| Crystal | Space group | System | Method | Remark | Result | measured |
|---|---|---|---|---|---|---|
| Ta4CN3 | Pm | - | HSE06 | - | volume 11.8 Å³ per atom | - |
| Cu3AsS4 | P-43m, No. 215 | +1% uniaxial strain along [110] | PET-OMat-S (machine-learned potential) | - | energy relative to the unstrained cell 0.377 meV/atom; uniaxial stress, positive in tension 0.702 GPa | - |
| Ti2Al5Ag | Amm2, No. 38 | - | PBEsol | - | volume 15.6 Å³ per atom | - |
| Sr2Au2ZnSi5 | Amm2, No. 38 | -0.5% uniaxial strain along [100] | MACE-MPA-0 (machine-learned potential) | - | energy relative to the unstrained cell 0.087 meV/atom; uniaxial stress, positive in tension -0.274 GPa | - |
| Sc2IrSn | P4/mmm, No. 123 | - | optPBE-vdW | - | volume 20.1 Å³ per atom | - |
| La2PtAu | R-3m | - | PBEsol | - | lowest optical phonon at the zone centre (negative if imaginary) 73.18 cm⁻¹; resistivity from phonons at 300 K (in the basal plane) 16.65 μΩ cm; resistivity from phonons at 300 K (along c) 17.30 μΩ cm; electron-phonon coupling constant λ 0.321; electrons' mean free path at 300 K 10.72 nm | - |
| Cs4BaSr3Bi4 | I-42m | -0.8% biaxial strain in the (001) plane | HSE06 | - | theoretical smallest direct gap 1.221 eV; energy relative to the unstrained cell 0.450 meV/atom; mean in-plane stress, positive in tension -0.175 GPa | - |
| TaB | Cmcm, No. 63 | +1.6% biaxial strain in the (001) plane, other dimensions held | HSEsol | - | theoretical band gap 0.00 eV | unstrained TaB (Cmcm): band gap 0 eV (a metal, no gap) |
| Mn2CoGe | F-43m | -3% biaxial strain in the (001) plane | LDA | - | volume 10.8 Å³ per atom | - |
| ZnIn2ZrN4 | I-4, No. 82 | - | evGW@r²SCAN | - | theoretical band gap 2.57 eV | - |
| Sr2WMoO8 | I-4 | - | MGGAC | doubtful | mean electron effective mass 3.29 electron masses | - |
| Hf2Ti2GeSi | P4mm, No. 99 | - | vdW-DF-cx | - | density of states within about 0.2 eV of the Fermi level 0.810 states/eV per atom | - |
| Ca2ZrTiN4 | P2/m | at 4 GPa | HSE06 | - | lattice constant a 5.514 Å; lattice constant b 3.194 Å; lattice constant c 5.780 Å; density 4.734 g/cm³; mean distance to the nearest neighbour 2.217 Å; mean distance from the Ti site to its 6 nearest neighbours 2.141 Å | - |
| In3P2As | Imm2, No. 44 | - | HSE06 | - | theoretical band gap 1.13 eV | - |
| YFe2Si2 | I4/mmm | - | SevenNet-l3i5 (machine-learned potential) | without LO-TO splitting | highest zone-center phonon frequency 402 cm⁻¹ | - |
| LiRuF6 | P312 | +1% biaxial strain in the (11-20) plane | QSGW | - | theoretical band gap 6.74 eV | - |
| CaZr2TeO8 | Cmmm | - | r²SCAN+rVV10 | - | mean electron effective mass 0.80 electron masses | - |
| W3MoRu2 | P4/mmm, No. 123 | - | r2SCAN | - | resistivity times mean free path, ρλ (along c) 7.817 10⁻¹⁶ Ω m² | - |
| InAlN2 | R3m | - | HSE06 | - | volume 12.9 Å³ per atom | - |
| SnGe7C4 | P3m1, No. 156 | -0.5% uniaxial strain along [11-20] | r2SCAN | without LO-TO splitting | highest zone-center phonon frequency 675 cm⁻¹ | - |
| Hf3TiSe8 | P1 | - | rVV10 | doubtful: the gap is so narrow that the bands may be inverted | hole mass (harmonic mean over directions) 0.304 m_e | - |
| Ba2Sc2O5 | C2/m, No. 12 | - | PBEsol | - | formation energy -3.19 eV per atom | - |
| MoAu6Al | P4/mmm, No. 123 | - | r2SCAN | not the ground state | density 15.69 g/cm³; mean distance to the nearest neighbour 2.851 Å; lattice constant a 4.212 Å; lattice constant c 7.782 Å; mean distance from the Au site to its 12 nearest neighbours 2.904 Å | - |
| Nb5Mo | Cmmm, No. 65 | -2.4% uniaxial strain along [010] | PBEsol | without LO-TO splitting | highest zone-center phonon frequency 239 cm⁻¹ | - |